Simulation summary

Compound & Space group & Theory & Result \\
\hline
Na3PO4 (sodium orthophosphate) & P213 & r²SCAN & electronic permittivity 2.29; lowest optical vibration -88 cm⁻¹; highest vibration at Γ, with the longitudinal shift 1136 cm⁻¹ \\
Na2SO4·H2O & P21 & r²SCAN & electronic permittivity 1.97; lowest optical vibration at Γ -36 cm⁻¹; highest vibration at Γ, with the longitudinal shift 3684 cm⁻¹ \\